We ran MACE-MPA-0+D3(BJ) (machine-learned potential) on ZrGeSi4N8 (Pm) (remark: doubtful: the cell and its end members may not have kept one structure) and found that its mixing energy relative to GeSi2N4 and ZrSi2N4 in the Pm structure is 35.01 meV atom⁻¹.